Computed values

According to HSE06 on r²SCAN geometries, an O atom (bonded to 1 In, 1 Ga and 1 Zn; to 1 In, 1 Ga and 2 Zn without the defect; 2.23 Å from the defect) at an O vacancy holding one H (charge -1; as H on metal; the missing O was bonded to 3 In and 1 Ga; nearest metals Zn at 1.4 Å, In at 1.8 Å, In at 2.3 Å, Ga at 3.0 Å and Ga at 3.5 Å) in amorphous InGaZnO4 of low density (5.53 g/cm³) (remark: such values missed their lab check; a learned potential made the glass; metals trap two of the electrons, and in HSE06 such forms are almost never as stable as charge +1; includes a lasting rearrangement of the glass) has a C_Q (e²qQ/h) of ¹⁷O of 5.89 MHz.